{"compound": "diamond cubic Si", "system": "substitutional Zn dopant paired with a substitutional Zn dopant (ZnSi–ZnSi), charge 0, spin 1, about D3d symmetry, nucleus: Si with 4 Si at 2.36 Å, 3.83 Å from the atom with the most spin, mean of 6 alike", "method": "DD-PBE0 on HSE06 geometries", "remark": "the ground state is unsure; probably depends on the cell's size", "net spin on the atom (in its Voronoi cell) [electrons]": 0.014}